crystal & system & functional & remark & result \\
\hline
N2 on hydroxylated monoclinic HfO2(001) with 7.6 bridging OH per nm² & 0.95 intact molecules per nm² & HSE06-D3//r2SCAN+rVV10 & not checked against measurements & adsorption energy (negative if bound) -0.21 eV \\
NiCl2 adsorbate on delta-Ni2Si(100) indexed with b < a < c, Ni termination, precovered with I at 5.7 nm⁻² & lateral cell area: 1.05 nm² & optB88-vdW//rev-vdW-DF2 & the same calculation in rev-vdW-DF2 missed its lab check on clean surfaces; it may split as it lands & adsorption energy (negative if bound) -3.46 eV; change in adsorption energy from the clean surface (positive if weaker) 0.33 eV \\
Zn(C2H5)2 adsorbed on Mo(110) precovered with 2.3 acac per nm² & 1.75 nm² cell, acac: acetylacetonate & optB88-vdW//rev-vdW-DF2 & the same calculation in rev-vdW-DF2 missed its lab check on clean surfaces; it may split as it lands; the layer has a lower arrangement that the search missed & adsorption energy (negative if bound) -1.21 eV \\
AlH3(N(CH3)3) adsorbed on Al-terminated RuAl(100) precovered with 1.9 chd per nm² & 1.61 nm² cell, chd: 1,3-cyclohexadiene & RPBE//rev-vdW-DF2 & the same calculation in rev-vdW-DF2 missed its lab check on clean surfaces & adsorption energy (negative if bound) -1.16 eV \\
CH3CH(CH3)OH on Me-amd-precovered Ru(0001) (3.1 Me-amd/nm²) & 1.59 nm² cell, Me-amd: N,N'-dimethylacetamidinate & RPBE//rev-vdW-DF2 & the same calculation in rev-vdW-DF2 missed its lab check on clean surfaces & adsorption energy (negative if bound) 0.22 eV \\
Al(CH3CH(CH2)CH3)2Cl(ads) on NiAl(100) (Al termination) & - & r2SCAN+rVV10//rev-vdW-DF2 & the same calculation in rev-vdW-DF2 missed its lab check & adsorption energy (negative if bound) -2.41 eV; formation energy (against Al(s), CH4(g), HCl(g) and H2(g)) 2.21 eV \\